Computed values

| Crystal | Symmetry | Functional | Remark | Heat of formation [eV/atom] |
|---|---|---|---|---|
| Ti4AlSiN2 | P-6m2, #187 | rev-vdW-DF2 | doubtful: it includes the strain energy of another functional's geometry | -1.31 |
| Au2AgNiIn2 | C2, #5 | DFT (r2SCAN) | - | -0.04 |
| MnGa2 | P4/mmm, #123 | PET-OMat-S (machine-learned potential) | - | -0.19 |
| B3P2Sb | P3m1, #156 | DFT (LDA) | - | -0.02 |
| Sn7Ge3Pb2 | P3m1, #156 | DFT (LDA) | - | 0.10 |
| Mg2InSbN4 | Pmn21, #31 | SevenNet-0 (machine-learned potential) | - | -0.32 |
| CoNi2In3 | P4/mmm, #123 | DFT (r2SCAN) | - | -0.02 |
| Nb4CN3 | P-3m1 | PET-OMat-S (machine-learned potential) | - | -0.93 |
| TaVNi6 | Cmmm, #65 | DFT (LDA) | - | -0.34 |
| Sr3Ca3SnS8 | R-3m, #166 | PET-OMAD-S (machine-learned potential) | - | -1.84 |
| GaAl3P2Sb2 | R3m | hybrid DFT (HSE06) | - | -0.38 |
| Mg4RhPd | P4/mmm, #123 | r2SCAN+SOC | doubtful: it includes the strain energy of another functional's geometry | -0.48 |